First-principles data

| Crystal | Case | Theory | Remark | Quadrupole coupling C_Q of ¹⁷O [MHz] |
|---|---|---|---|---|
| InGaZnO4 in a low-density amorphous state at 5.24 g/cm³ | O atom (bonded to 1 In and 2 Ga at 1.85 to 2.20 Å), sample 1, generated by quenching, no defect introduced | HSE06 on r2SCAN geometries | such values missed their lab check; a learned potential made the glass | 5.73 |